Simulation summary

When ZrPd7Sn2 [I4/mmm, tetragonal] is calculated with r²SCAN, the electrons per atom (filled shells, Zr 4d) is 2.7, the band centre from the Fermi level (filled shells, Zr 4d) is -3.31 eV, the electrons per atom (filled shells, Pd 4d) is 9.3, the band centre from the Fermi level (filled shells, Pd 4d) is -3.22 eV, the electrons per atom (filled shells, Sn 5s) is 1.4 and the band centre from the Fermi level (filled shells, Sn 5s) is -7.83 eV. We ran r²SCAN on Hf2CoIr2CuGa2 [P-4m2, tetragonal] and found that its electrons per atom (filled shells, Cu 3d) is 9.7, its band centre from the Fermi level (filled shells, Cu 3d) is -3.56 eV, its electrons per atom (filled shells, Ga 4s) is 1.1, its band centre from the Fermi level (filled shells, Ga 4s) is -7.65 eV, its electrons per atom (filled shells, Ga 4p) is 2.5 and its band centre from the Fermi level (filled shells, Ga 4p) is -3.86 eV.